DFT results

| compound | symmetry | system | experimental value | functional | result |
|---|---|---|---|---|---|
| rutile tin dioxide | P42/mnm, tetragonal | - | band gap = 3.5 eV (rutile), density = 7 g/cm³ (cassiterite, synthetic) | B3LYP | theoretical direct band gap 2.83 eV; theoretical density 6.75 g/cm3; ΔE vs. competing phases -395 meV per atom |
| Cu4SiP8 | I41/a | - | - | HSE | theoretical Eg 1.92 eV |
| ZrTi12Sn3O32 | C2 | - | - | r2SCANh | net spin moment 0.00 μ_B/atom |
| TmPdSn | Pnma | - | - | r²SCAN | rigidity modulus 40 GPa; Young modulus 106 GPa |
| Ag2ZnGeTe4 | I-42m | - | - | HSE | theoretical Eg 0.32 eV |
| Ag2ZnSiSe4 | Pc, monoclinic | - | - | HSE | net spin moment 0.00 μ_B/atom |
| Rb4AuS | P4/nmm | - | - | r2SCAN+rVV10 | net spin moment 0.00 μ_B/atom |
| Ca2Cu2Ga | Immm | (001) surface | - | r²SCAN | E_vac − EF 2.13 eV |
| SrSb2 | C2/m, monoclinic | - | - | r2SCAN, for its lowest face | specific surface energy 0.25 J/m^2; WF 3.78 eV |
| yuanjiangite (AuSn) | - | (11-22)-oriented surface | - | r²SCAN | surface energy γ 0.66 J/m^2 |
| Ni5Pt2 (111) | C2/m, monoclinic | - | - | r²SCAN | surface energy γ 2.09 J/m^2 |
| Ca16AuSi7O32 | Cm, monoclinic | - | - | r²SCAN | heat of formation -3.11 eV atom⁻¹ |
| AgCdGaTe3 | C2221, orthorhombic | - | - | r2SCAN+rVV10 | heat of formation -0.36 eV atom⁻¹ |
| tetragonal zirconium dioxide | - | - | density = 6.1 g/cm³ (tetragonal, theoretical density); ZrO2 (P21/c): cohesive energy = 7.59 eV per atom (atomization enthalpy at 298 K, from measured heats, thermochemical cycle) | r²SCAN | theoretical density 6.04 g/cm3; ΔE vs. competing phases 27 meV per atom; atomisation energy per atom 7.49 eV atom⁻¹ |
| Li6Ni9CoO20 | C2/m | - | - | r²SCAN | maximum on-site magnetic moment 1.24 μB; spontaneous magnetization 0.18 T; absolute DOS spin polarization at EF 100 % |
| Ti2AlO (10-10) | P63/mmc, hexagonal | - | - | r²SCAN | r²SCAN adsorption energy of F -2.115 eV |